{"compound": "Zr2SnSiTe2", "space_group": "P-4m2", "system": "neutral Te vacancy, 24-atom cell", "method": "PBEsol", "computed HOMO-LUMO energy gap ΔE_HL [eV]": 0.000}
{"compound": "stannite-type Cu₂HgGeS₄", "system": "Bi-on-Cu substitution, substituted fraction x = 1/8", "method": "LDA", "computed HOMO-LUMO energy gap ΔE_HL [eV]": 0.000}
{"compound": "NaBiHf2O6", "space_group": "C2/m", "system": "N substituting for O (2-fold site), 1 in 18", "method": "HSE06", "computed HOMO-LUMO energy gap ΔE_HL [eV]": 2.068, "total magnetization of the cell [μ_B]": 1, "largest local magnetic moment (spin contribution) [μ_B]": 0.709}
{"compound": "monoclinic H₂CdO₂", "system": "Ag-on-Cd substitution, substituted fraction x = 1/6", "method": "PBE0", "computed HOMO-LUMO energy gap ΔE_HL [eV]": 2.956, "total magnetization of the cell [μ_B]": 1, "largest local magnetic moment (spin contribution) [μ_B]": 0.544}